Simulation summary

Li$_4$Ba$_3$Ti$_2$N$_6$ (space group C2/m) by r2SCANh => energy of formation -1.10 eV per atom